Crystal, Symmetry, Method, Result
La2GaSbO7, No. 74, r2SCAN meta-GGA, gap slope with pressure 47.7 meV/GPa; computed gap slope with log volume -8.21 eV; computed least direct gap slope with log volume -7.92 eV; hydrostatic bulk modulus 172 GPa
SrSc2S4, Cmcm, r2SCAN meta-GGA, gap slope with pressure -40.5 meV/GPa; computed gap slope with log volume 3.03 eV; computed least direct gap slope with log volume 2.31 eV; hydrostatic bulk modulus 74.8 GPa
YPSe3S, No. 2, r2SCAN+rVV10, gap slope with pressure -108 meV/GPa; computed gap slope with log volume 2.20 eV; computed least direct gap slope with log volume 2.40 eV; hydrostatic bulk modulus 20.4 GPa
MgPTe3, No. 12, r2SCAN+rVV10, gap slope with pressure -91.7 meV/GPa; computed gap slope with log volume 1.89 eV; computed least direct gap slope with log volume 1.28 eV; hydrostatic bulk modulus 20.6 GPa
Ca2Cr2O7, No. 2, r2SCAN+U, gap slope with pressure 9.7 meV/GPa; computed gap slope with log volume -0.74 eV; computed least direct gap slope with log volume 0.16 eV; log moment slope with log volume 0.12; hydrostatic bulk modulus 75.6 GPa
schafarzikite-type ZnSb2O4, -, r2SCAN meta-GGA, gap slope with pressure -56.8 meV/GPa; computed gap slope with log volume 2.98 eV; computed least direct gap slope with log volume 3.43 eV; hydrostatic bulk modulus 52.5 GPa
LaAgSe2, No. 113, r2SCAN+rVV10, gap slope with pressure 4.3 meV/GPa; computed gap slope with log volume -0.24 eV; computed least direct gap slope with log volume -0.24 eV; hydrostatic bulk modulus 55.0 GPa
MgHPO3·6H2O, No. 146, r2SCAN+rVV10, gap slope with pressure 150 meV/GPa; computed gap slope with log volume -5.48 eV; computed least direct gap slope with log volume -5.92 eV; hydrostatic bulk modulus 36.5 GPa
Ni2Se3O8, No. 15, r2SCAN+U, gap slope with pressure 3.3 meV/GPa; computed gap slope with log volume -0.16 eV; computed least direct gap slope with log volume -0.16 eV; log moment slope with log volume 0.02; hydrostatic bulk modulus 48.7 GPa
NaInBr4, P212121, r2SCAN+rVV10, gap slope with pressure -80.4 meV/GPa; computed gap slope with log volume 1.13 eV; computed least direct gap slope with log volume 1.18 eV; hydrostatic bulk modulus 14.0 GPa
MgHgTe2, P-4m2, r2SCAN+rVV10, gap slope with pressure 69.9 meV/GPa; computed gap slope with log volume -2.83 eV; computed least direct gap slope with log volume -2.83 eV; hydrostatic bulk modulus 40.5 GPa
TcCl4, Pbca, r2SCAN+rVV10, gap slope with pressure -80.3 meV/GPa; computed gap slope with log volume 1.22 eV; computed least direct gap slope with log volume 1.22 eV; log moment slope with log volume 0.09; hydrostatic bulk modulus 15.2 GPa